NaLuO2 (R-3m) by MACE-MPA-0 (machine-learned potential) -> ΔH_f -3.04 eV/atom
Hf2Zr3C2N3 (Cm), neutral N self-interstitial, 30-atom cell, chemical potentials of the pure elements by HSE06 hybrid DFT (remark: doubtful: it includes the strain energy of another functional's geometry) -> formation energy E_f 2.37 eV
SnPtS3Se (Cm), neutral S-on-Se antisite, 36-atom cell, from the pure elements by PET-OMAD-S+D3(BJ) (machine-learned potential) (remark: doubtful: it relaxed to a cell whose proportions differ from the given one's by over 8%) -> formation energy E_f -0.37 eV
Fe13In2Ga (Amm2) by PET-OMat-S (machine-learned potential) -> polycrystalline transverse sound velocity 2.445 km s⁻¹, θ_D from the mean sound velocity 347.5 K